Simulation summary

Crystal & Space group & Method & Remark & ω$_{max}$(Γ) [cm-1] \\
\hline
VCaCl$_{5}$ & #15 & PET-OMat-S (machine-learned potential) & without LO-TO splitting & 322 \\